Computed values

1. orthorhombic CoO6PdRh2 [Cmmm]: r2SCAN+U 450 nm reflectance 34 %, 550 nm reflectance 30 %, 633 nm reflectance 24 %, 650 nm reflectance 24 %
2. cubic CoNbRuZn [F-43m]: DFT (r2SCAN) 450 nm reflectance 58 %, 550 nm reflectance 54 %, 633 nm reflectance 56 %, 650 nm reflectance 55 %
3. hexagonal B6Ta2Yb [P6/mmm]: DFT (r2SCAN) 450 nm reflectance 51 %, 550 nm reflectance 50 %, 633 nm reflectance 53 %, 650 nm reflectance 54 %
4. Nb2NiIr [P4/mmm]: DFT (r2SCAN) 450 nm reflectance 62 %, 550 nm reflectance 66 %, 633 nm reflectance 64 %, 650 nm reflectance 64 %
5. tetragonal GaTcTi2 [P4/mmm]: DFT (r2SCAN) 450 nm reflectance 55 %, 550 nm reflectance 57 %, 633 nm reflectance 53 %, 650 nm reflectance 52 %
6. trigonal Al2Sn2Sr [P-3m1]: DFT (r2SCAN) 450 nm reflectance 58 %, 550 nm reflectance 49 %, 633 nm reflectance 48 %, 650 nm reflectance 48 %
7. Pt9Cu2In [P4/mmm]: DFT (r2SCAN) 450 nm reflectance 63 %, 550 nm reflectance 67 %, 633 nm reflectance 70 %, 650 nm reflectance 71 %
8. Cu2AuGa2 [C2/m]: DFT (r2SCAN) 450 nm reflectance 64 %, 550 nm reflectance 69 %, 633 nm reflectance 72 %, 650 nm reflectance 72 %
9. orthorhombic Al3Mn2V3 [Immm]: DFT (r2SCAN) 450 nm reflectance 50 %, 550 nm reflectance 50 %, 633 nm reflectance 51 %, 650 nm reflectance 51 %
10. monoclinic AlSn2Sr [P21/m]: DFT (r2SCAN) 450 nm reflectance 59 %, 550 nm reflectance 53 %, 633 nm reflectance 48 %, 650 nm reflectance 47 %
11. orthorhombic Mo5Ta6Zn [Immm]: DFT (r2SCAN) 450 nm reflectance 53 %, 550 nm reflectance 57 %, 633 nm reflectance 60 %, 650 nm reflectance 60 %
12. tetragonal CoGeSc [P4/nmm]: DFT (r2SCAN) 450 nm reflectance 44 %, 550 nm reflectance 45 %, 633 nm reflectance 48 %, 650 nm reflectance 49 %
13. Pd6Sn2Sb [P-62m]: DFT (r2SCAN) 450 nm reflectance 53 %, 550 nm reflectance 59 %, 633 nm reflectance 60 %, 650 nm reflectance 60 %
14. tetragonal Al2CaCu4 [I4/mmm]: DFT (r2SCAN) 450 nm reflectance 57 %, 550 nm reflectance 51 %, 633 nm reflectance 66 %, 650 nm reflectance 67 %
15. tetragonal GePt4Sn3Sr2 [P-4m2]: DFT (r2SCAN) 450 nm reflectance 47 %, 550 nm reflectance 63 %, 633 nm reflectance 66 %, 650 nm reflectance 67 %
16. monoclinic Ge4Ir3Pd [Pm]: DFT (r2SCAN) 450 nm reflectance 47 %, 550 nm reflectance 45 %, 633 nm reflectance 46 %, 650 nm reflectance 46 %